DFT results

compound & system & functional & remark & equilibrium trap charge state with E$_{F}$ at E$_{v}$ of a-In$_{2}$O$_{3}$ [e] & q(E$_{F}$ = E$_{CBM}$), a-In$_{2}$O$_{3}$ [e] \\
\hline
Cu_In-H complex near the a-HfO$_{2}$/a-In$_{2}$O$_{3}$ interface & 3.2 Å into the a-In$_{2}$O$_{3}$ from interface 1 & DFT (r2SCAN) & one site in one model; shallow levels aren't counted; includes a wider rearrangement of the stack; a more oxidized form may be more stable; its depth differs with its charge & 4 & 0.00 \\